First-principles data

Task: estimate the r²SCAN+rVV10 result for monoclinic Ta2MoSe6 [C2/m].
Answer: principal EFG component Vzz at the Ta site -16.8 ×10²¹ V/m², Ta quadrupolar asymmetry parameter ηQ 0.01, magnitude of the Ta quadrupole coupling constant 1291 MHz, frequency of the uppermost Ta NQR line 277 MHz, principal EFG component Vzz at the Mo site -10.5 ×10²¹ V/m² and Mo quadrupolar asymmetry parameter ηQ 0.49

Q: What does r²SCAN give for orthorhombic YScPdGa [Amm2]?
A: The principal EFG component Vzz at the Pd site is 15.0 ×10²¹ V/m², the Pd quadrupolar asymmetry parameter ηQ is 0.15, the magnitude of the Pd quadrupole coupling constant is 239 MHz, the frequency of the uppermost Pd NQR line is 71.4 MHz, the principal EFG component Vzz at the Ga site is 8.00 ×10²¹ V/m² and the Ga quadrupolar asymmetry parameter ηQ is 0.03.

Q: What does r²SCAN give for tetragonal Cu3NiSe4 [I-42m]?
A: The principal EFG component Vzz at the Ni site is -1.46 ×10²¹ V/m², the Ni quadrupolar asymmetry parameter ηQ is 0.91, the magnitude of the Ni quadrupole coupling constant is 5.70 MHz, the frequency of the uppermost Ni NQR line is 3.22 MHz, the principal EFG component Vzz at the Se site is 5.02 ×10²¹ V/m² and the Se quadrupolar asymmetry parameter ηQ is 0.15.

Task: estimate the r²SCAN result for orthorhombic VZn [Cmme].
Answer: principal EFG component Vzz at the V site 3.06 ×10²¹ V/m², V quadrupolar asymmetry parameter ηQ 0.45, magnitude of the V quadrupole coupling constant 3.85 MHz, frequency of the uppermost V NQR line 0.808 MHz, principal EFG component Vzz at the Zn site 2.52 ×10²¹ V/m² and Zn quadrupolar asymmetry parameter ηQ 0.65

Q: What does r²SCAN+rVV10 give for rhombohedral AgCoTe2 [R-3m]?
A: The principal EFG component Vzz at the Ag site is -17.3 ×10²¹ V/m², the Ag quadrupolar asymmetry parameter ηQ is 0.00, the principal EFG component Vzz at the Co site is 4.51 ×10²¹ V/m², the Co quadrupolar asymmetry parameter ηQ is 0.00, the magnitude of the Co quadrupole coupling constant is 45.8 MHz and the frequency of the uppermost Co NQR line is 9.82 MHz.

Q: What does r²SCAN give for tetragonal La4ScGa5 [P4/mmm]?
A: The principal EFG component Vzz at the Sc site is 1.56 ×10²¹ V/m², the Sc quadrupolar asymmetry parameter ηQ is 0.00, the magnitude of the Sc quadrupole coupling constant is 8.29 MHz and the frequency of the uppermost Sc NQR line is 1.78 MHz.

Task: estimate the r²SCAN result for tetragonal FeCo6 [I4/mmm].
Answer: principal EFG component Vzz at the Fe site 0.54 ×10²¹ V/m² and Fe quadrupolar asymmetry parameter ηQ 0.00

Q: What does r²SCAN give for Cs2AgGa3F12 [R-3m]?
A: The principal EFG component Vzz at the Ga site is -8.41 ×10²¹ V/m², the Ga quadrupolar asymmetry parameter ηQ is 0.09, the magnitude of the Ga quadrupole coupling constant is 34.8 MHz and the frequency of the uppermost Ga NQR line is 17.4 MHz.

Q: What does r²SCAN give for SrCo2Ga2 [I4/mmm]?
A: The principal EFG component Vzz at the Sr site is -6.37 ×10²¹ V/m², the Sr quadrupolar asymmetry parameter ηQ is 0.00, the magnitude of the Sr quadrupole coupling constant is 47.0 MHz, the frequency of the uppermost Sr NQR line is 7.83 MHz, the principal EFG component Vzz at the Co site is 1.66 ×10²¹ V/m² and the Co quadrupolar asymmetry parameter ηQ is 0.00.

Q: What does r²SCAN give for orthorhombic Mg2RhAg2 [Cmmm]?
A: The principal EFG component Vzz at the Ag site is -5.28 ×10²¹ V/m² and the Ag quadrupolar asymmetry parameter ηQ is 0.93.

Q: What does r²SCAN+rVV10 give for AuSbP2F12 [P21/c]?
A: The principal EFG component Vzz at the Sb site is 1.46 ×10²¹ V/m², the Sb quadrupolar asymmetry parameter ηQ is 0.90, the magnitude of the Sb quadrupole coupling constant is 19.2 MHz, the frequency of the uppermost Sb NQR line is 5.15 MHz, the principal EFG component Vzz at the P site is -12.7 ×10²¹ V/m² and the P quadrupolar asymmetry parameter ηQ is 0.02.

Q: What does r²SCAN+U give for rhombohedral GdCrF6 [R-3]?
A: The principal EFG component Vzz at the Gd site is -2.16 ×10²¹ V/m², the Gd quadrupolar asymmetry parameter ηQ is 0.00, the magnitude of the Gd quadrupole coupling constant is 66.2 MHz, the frequency of the uppermost Gd NQR line is 33.1 MHz, the principal EFG component Vzz at the Cr site is -0.179 ×10²¹ V/m² and the Cr quadrupolar asymmetry parameter ηQ is 0.00.

Task: estimate the r²SCAN result for tetragonal Ca6AgGa2 [P4_2/mnm].
Answer: principal EFG component Vzz at the Ag site -2.65 ×10²¹ V/m², Ag quadrupolar asymmetry parameter ηQ 0.25, principal EFG component Vzz at the Ga site -3.84 ×10²¹ V/m², Ga quadrupolar asymmetry parameter ηQ 0.41, magnitude of the Ga quadrupole coupling constant 15.9 MHz and frequency of the uppermost Ga NQR line 8.15 MHz

Task: estimate the r²SCAN result for tetragonal Hf3Pt12Cu [P4/mmm].
Answer: principal EFG component Vzz at the Cu site 1.02 ×10²¹ V/m², Cu quadrupolar asymmetry parameter ηQ 0.00, magnitude of the Cu quadrupole coupling constant 5.45 MHz and frequency of the uppermost Cu NQR line 2.72 MHz

Task: estimate the r²SCAN+rVV10 result for trigonal Bi2Ge2S5 [P-3m1].
Answer: principal EFG component Vzz at the Bi site 0.32 ×10²¹ V/m², Bi quadrupolar asymmetry parameter ηQ 0.00, magnitude of the Bi quadrupole coupling constant 3.24 MHz, frequency of the uppermost Bi NQR line 0.540 MHz, principal EFG component Vzz at the Ge site 0.162 ×10²¹ V/m² and Ge quadrupolar asymmetry parameter ηQ 0.00

Task: estimate the r²SCAN result for LaMgAuP2 [P3m1].
Answer: principal EFG component Vzz at the La site 1.40 ×10²¹ V/m², La quadrupolar asymmetry parameter ηQ 0.00, magnitude of the La quadrupole coupling constant 6.96 MHz, frequency of the uppermost La NQR line 1.49 MHz, principal EFG component Vzz at the Mg site -0.41 ×10²¹ V/m² and Mg quadrupolar asymmetry parameter ηQ 0.00